Task: estimate the optB86b-vdW result for a bilayer of α-In2Se3-type Al2Se3 (fourfold side up) on α-In2Se3-type Al2Se3 (fourfold side down) sliding from AbBcA BcAaB to AbBcA CaBbC stacking (stacking listed bottom to top, anions in uppercase) (remark: not checked against measurements; sensitive to the choice of valence shells; a change to the β form may be easier than sliding).
Answer: sliding barrier (out of AbBcA BcAaB stacking) 20.64 meV per unit cell, sliding barrier per area (out of AbBcA BcAaB stacking) 1.685 meV/Å² and sliding barrier (out of AbBcA CaBbC stacking) 10.55 meV per unit cell

Q: What does rev-vdW-DF2 give for an α-In2Se3-type In2S3 bilayer with the fourfold sides facing outward, sliding AbBcA BaCcB → AbBcA CbAaC (ε_xx = ε_yy = +2%, atomic planes listed from the bottom, A/B/C for anions and a/b/c for cations) (remark: not checked against measurements; this method probably binds layers somewhat too strongly; a change to the β form may be easier than sliding)?
A: The sliding energy barrier is 25.99 meV per unit cell and the area-normalised energy barrier to interlayer sliding is 1.906 meV/Å².

Task: estimate the r2SCAN+rVV10 result for antiparallel CdI2-type ZnCl2 bilayer, sliding path from AbC AcB stacking to AbC BaC stacking (stacking listed bottom to top, anions in uppercase) (remark: not checked against measurements; rough, as the fitted sliding curve is poor).
Answer: sliding energy barrier 9.96 meV per unit cell and area-normalised energy barrier to interlayer sliding 0.924 meV/Å²

Q: What does r2SCAN+rVV10 give for a parallel-aligned van der Waals bilayer of MgCl2 atop GaS undergoing the AbbA BcA to AbbA CaB sliding transition (stacking written from the bottom layer up, anion sites capitalized, lattice mismatch fully accommodated by strain) (remark: not checked against measurements)?
A: The sliding barrier out of AbbA BcA stacking is 10.84 meV per unit cell, the sliding barrier per area (out of AbbA BcA stacking) is 0.972 meV/Å² and the sliding barrier relative to AbbA CaB stacking is 10.25 meV per unit cell.